DFT results

clean (110) surface of tungsten, N atom (in C4H12N2Sn; bonded to 2 C and Sn) of reacted Sn(NMe2)4 (split into C4H12N2Sn (on W) and 2 × C2H6N (on W)), 0.88 nm⁻² coverage by r2SCAN ΔSCF on r2SCAN+rVV10 geometries (remark: its lab check passed, but had no case like this; other products may be lower; the hole is probably overscreened in this small cell; a charge-transfer final state, so the main line may lie higher) -> binding energy Eb of the nitrogen 1s level with respect to the Fermi energy after calibration to one experimental line 397.90 eV
SF6/monoclinic HfO2(-111) adsorption system, bare surface, undissociated, 0.76 molecules/nm² by r2SCAN+rVV10 -> shortest F-Hf bond length between adsorbate and surface 2.63 Å, largest S-F bond length change, adsorbed minus free molecule 0.028 Å
bare Ru(0001), bis(ethylbenzene)molybdenum adsorbed, 1.01 nm² cell, gas at 10 Pa by transition-state theory on optB88-vdW//r2SCAN+rVV10 (remark: not checked against measurements; a structure isn't fully relaxed; crowded by its periodic images; the adsorbed molecule has a nearly broken bond) -> base-10 logarithm of the equilibrium fractional coverage of the intact adsorbate at 250 °C, without reactions 0.0
the reaction (CH3)3CN* → CH3C(CH3)CH3* + N* on Si-terminated tetragonal WSi2(112) by harmonic transition-state theory on optB88-vdW//rev-vdW-DF2 (remark: the same calculation in rev-vdW-DF2 missed its lab check on barriers; the saddle is mainly another motion than the bond's breaking) -> log₁₀ of the forward rate constant kf (s⁻¹) at 200 °C 0.7, log₁₀ of the forward rate constant kf (s⁻¹) at 300 °C 3.2, log₁₀ of the forward rate constant kf (s⁻¹) at 400 °C 4.9, log10 kb (s⁻¹ per site, unit coverages) at 300 °C -4.2
dissociation of adsorbed SiO into adsorbed O and Si on the Si-terminated PtSi(011) surface (lattice parameters b < a < c) by harmonic transition-state theory on optB88-vdW//rev-vdW-DF2 (remark: the same calculation in rev-vdW-DF2 missed its lab check on barriers) -> log₁₀ of the forward rate constant kf (s⁻¹) at 200 °C 1.1, log₁₀ of the forward rate constant kf (s⁻¹) at 300 °C 3.2, log₁₀ of the forward rate constant kf (s⁻¹) at 400 °C 4.7, log10 of the probability of reaction per surface impingement from the gas at 300 °C 0.0
MgCl2 bulk phase [R-3m], etch reaction MgCl2(s) + 2 CO(g) → MgCl2(CO)2(g) by RPBE//r2SCAN+rVV10 (remark: only r2SCAN+rVV10 has a lab check's verdict) -> energy change of the overall reaction per etched atom 0.94 eV
gaseous C2F5CH=CH2, name: 3,3,4,4,4-pentafluoro-1-butene by B2GP-PLYP-D3(BJ)//ωB97X-D3(BJ) (remark: not checked against measurements; the ion is at best metastable) -> VDE (pronounced bond lengthening in the anion) 1.99 eV
the gas-phase ligand exchange MoF6 + Al(N(CH3)2)3 → Mo(N(CH3)2)F5 + Al(N(CH3)2)2F by r2SCAN-D4//ωB97X-D3(BJ) (remark: not checked against measurements) -> enthalpy of the singlet transition state for step 1 of 2 relative to the separated reactants at 298 K -47.5 kJ/mol
the aqueous equilibrium HF ⇌ F⁻ + H⁺ by r2SCAN-D4/SMD//B3LYP-D4 with no outer waters and a literature proton hydration energy (remark: the same calculation in ωB97M-V/SMD missed its lab check; the method's mean absolute error on like measurements is 3.4 log units) -> acid dissociation exponent at 25 °C 13.5
monoclinic HfO2(010) between W(110) electrodes, O atom (bonded to 3 Hf at 2.04 to 2.12 Å; 4.3 Å into the monoclinic HfO2(010) from the electrode's outer plane) in a stack by r²SCAN (remark: one small model of the interface) -> ground-state Bader charge of O -1.33 e, core-hole-induced increase in on-site electron occupation for bands within about 1 eV of EF 0.00
perovskite-phase BaTiO3, (110) film at -2% biaxial strain, space group Amm2 by HSE06 on r2SCAN+rVV10 geometries (remark: not checked against measurements) -> computed band-gap energy 3.56 eV
bare TiN(100) slab, reaction RuCp2 → C10H9Ru* + H* (by C-H scission, with the H going to the surface's N; RuCp2 = bis(cyclopentadienyl)ruthenium) at a full inhibitor layer of butanal (bound by butanal → C4H7O* + ½ H2; 5.6 per nm²), 1.78 nm² surface unit cell, gas-phase pressure of 10 Pa by transition-state theory on rev-vdW-DF2//r2SCAN+rVV10 (remark: not checked against measurements; a spectator ligand has slipped on or left its metal; an unconfirmed saddle; its electronic state is in doubt; the inhibitors move aside, over an unknown barrier; the product can fall back, so it assumes a further step that takes 1 s; with estimated vibrations) -> log10 of the net rate per site in s⁻¹ at 150 °C, for this reaction in the absence of competing ones -48.2, log10 of the net rate per site in s⁻¹ at 250 °C, for this reaction in the absence of competing ones -41.3, log10 of the net rate per site in s⁻¹ at 350 °C, for this reaction in the absence of competing ones -36.6
one Sb atom on suspended single-layer 1H-WSe2 with a vacancy cluster of one W plus three nearest-neighbour Se atoms, cut from the top face by r2SCAN+rVV10 (remark: this method missed its lab check) -> adsorption energy at the most stable site, relative to the isolated atom (positive = bound) 2.72 eV, relative energy of the permeation transition state (reference: isolated atom) -1.52 eV, energy at the most stable site relative to bulk Sb 0.07 eV, relative energy of the pass-through transition state (zero: Sb atom in its bulk) 1.27 eV, energy at the global minimum site vs. adatom on the pristine sheet -2.47 eV, energy difference between the penetration transition state and an adatom on the pristine sheet, positive if the transition state is higher -1.27 eV
bare Pt(111), tricarbonyl(trimethylenemethane)ruthenium adsorbed on a full inhibitor layer of trimethoxy(propyl)silane (bound by Si(nPr)(OMe)3 → SiC6H15O3* + ½ H2; 1.8 per nm²), less one molecule per cell,, 1.67 nm² cell, gas at 10 Pa by transition-state theory on r2SCAN+rVV10 (remark: not checked against measurements; with estimated vibrations) -> base-10 logarithm of the equilibrium fractional coverage of the intact adsorbate at 250 °C, without reactions 0.0
gaseous AlH2(iBu), name: dihydrido(isobutyl)aluminium by binary-encounter-Bethe (BEB) theory on Hartree-Fock orbitals with an ωB97M-V threshold (remark: not checked against measurements) -> total cross section for ionization by electron impact at 10 eV 0.0540 Å², total cross section for ionization by electron impact at 12 eV 0.477 Å², total cross section for ionization by electron impact at 15 eV 1.95 Å², total cross section for ionization by electron impact at 20 eV 5.48 Å², total cross section for ionization by electron impact at 30 eV 10.4 Å², total cross section for ionization by electron impact at 50 eV 14.1 Å²
clean (0001) surface of cobalt, C atom (in C2H5; bonded to 3 H and C, and to Co of the surface) of reacted EtI (split into C2H5 (on Co) and I (on Co)), 1.19 nm⁻² coverage by PBEsol ΔSCF on r2SCAN+rVV10 geometries (remark: not checked against measurements; other products may be lower) -> core-level C 1s binding-energy shift (relative to C bonded to 3 H and C in gaseous EtI, after adding the adsorbate-free surface's work function) -1.32 eV